Calculated properties

Crystal & Space group & System & Theory & Remark & Result \\
\hline
monoclinic Ca$_4$Cu & Cc & - & SCAN+rVV10 & - & electronic density of states near the Fermi level (within about 0.4 eV) 0.891 states/eV per atom \\
trigonal Zr$_2$Ni$_3$CuGa$_2$ & P3m1 & Pb substituting for Ga (next to 3 Cu and 3 Ni), 1 out of 8 & vdW-DF3-opt2 & - & electronic density of states near the Fermi level (within about 0.4 eV) 0.600 states/eV per atom \\
Ta11TiAl3C9 & Cm & middle pair & DFT-HSE06 & - & electronic density of states near the Fermi level (within about 0.4 eV) 0.237 states/eV per atom \\
TaS2 & - & As substituting for S in a sheet, 12.5% As & vdW-DF-cx & doubtful: the cells may differ in a second way, such as a distortion that only some of them made, so their differences needn't come from the stated change & electronic density of states near the Fermi level (within about 0.4 eV) 0.656 states/eV per atom \\
tetragonal Ca$_2$Au$_3$InAl$_4$ & P$\bar{4}$m2 & neutral In on the Au site (5-fold site), 30 atoms/cell & DFT-PBEsol & - & electronic density of states near the Fermi level (within about 0.4 eV) 0.402 states/eV per atom \\
Y5Si3 & P63/mcm & - & optB88-vdW & - & electronic density of states near the Fermi level (within about 0.4 eV) 0.671 states/eV per atom \\
tetragonal RuIr$_3$ & I4/mmm & Fe substituting for Ir (site 2 of 2), 1 out of 24 & HSE03 & - & electronic density of states near the Fermi level (within about 0.4 eV) 0.686 states/eV per atom; spin polarisation in the vicinity of the Fermi level -1.83 %; largest atomic spin magnetic moment 3.599 μB \\
trigonal Sc$_3$Si$_5$ & P31m & - & HSEsol & - & electronic density of states near the Fermi level (within about 0.4 eV) 0.290 states/eV per atom \\